Formula & Space group & Case & Method & Remark & Calculated min. direct gap [eV] & experiment \\
\hline
Ca$_3$AsBrCl$_2$ & No. 123 & - & DD-r2SCANH & - & 3.440 & - \\
CaCd$_2$ZnS$_4$ & No. 160 & in the CaCd$_2$ZnSe$_4$ lattice & HISS & - & 2.632 & - \\
Sr3Al2O6 & I4/mmm & - & HSE06 & - & 3.862 & Sr3Al2O6 (Pa-3): band gap 6.3 eV \\
Na$_2$H$_2$ClF$_3$ & No. 6 & +4.5% equibiaxial strain in (001), other strain components zero & rev-vdW-DF2 & - & 4.545 & - \\
CdHg$_2$ZnTe$_4$ & No. 25 & - & evGW0@r2SCAN & - & 0.713 & - \\
Rb2LiAlF6 & Fm-3m & - & HSE12 & - & 10.61 & - \\
InGa$_2$AlAs$_4$ & No. 25 & +0.8% (100) biaxial strain & M08-HX & - & 3.637 & - \\
Pb$_7$Se$_4$Te$_3$ & No. 160 & - & LDA & - & 0.450 & - \\
TlCdBiCl$_6$ & No. 149 & - & DD-PBE0 & - & 5.450 & - \\
InAlGa2Sb4 & Amm2 & - & PBEsol & doubtful: the gap is so narrow that the bands may be crossed or inverted & 0.040 & - \\
In$_2$Ga$_2$AlAs$_5$ & No. 44 & - & r2SCANh & - & 1.272 & - \\
K$_2$LiAlH$_6$ & No. 225 & +0.8% (001) biaxial strain & HSE06 & - & 3.965 & - \\